Simulation summary

With r2SCAN, we obtain for Ir replacing Ge (IrGe) in alpha-quartz GeO₂ (remark: this charge state isn't settled) a distance from the Ir atom to its nearest neighbour, O (charge 0) of 1.89 Å, a displacement of the Ir atom from the lattice site (charge 0) of 0.24 Å, a distance from the Ir atom to its nearest neighbour, O (charge -1) of 1.98 Å, a displacement of the Ir atom from the lattice site (charge -1) of 0.14 Å, a distance from the Ir atom to its nearest neighbour, O (charge -2) of 1.88 Å and a displacement of the Ir atom from the lattice site (charge -2) of 0.60 Å.